{"compound": "BrCCuSr2", "space_group": "P4/mmm", "method": "PBEsol", "remark": "doubtful: it includes the strain energy of another functional's geometry", "energy of formation [eV/atom]": -0.5}
{"compound": "CGe4", "space_group": "I-4m2", "method": "PBEsol", "energy of formation [eV/atom]": 0.4}